Calculated properties

We ran PBEsol on the neutral point defect V_Cu (next to 4 Al, 2 Cu and 6 Ni) in Al2Cu3Ni3 in P-4m2 (32-site supercell) and found that its mean outward shift of the defect site's first shell of neighbours is -0.027 Å and its largest shift of a host atom is 0.051 Å.

We ran r2SCAN on the neutral point defect V_As (next to 3 Al and 1 Ga) in ordered Ga2.5Al0.5N2As in P3m1 (36-site supercell) and found that its mean outward shift of the defect site's first shell of neighbours is -0.372 Å and its largest shift of a host atom is 0.478 Å.

We ran PBE on a neutral Cl vacancy in AgCd2CCl in Pm (30-atom cell) and found that its mean outward shift of the defect site's first shell of neighbours is -0.057 Å and its largest shift of a host atom is 0.681 Å.

We ran PBEsol on a neutral O vacancy (site 1 of 2) in Pb3O4 in P42/mbc (28-atom cell) and found that its mean outward shift of the defect site's first shell of neighbours is 0.059 Å and its largest shift of a host atom is 0.389 Å.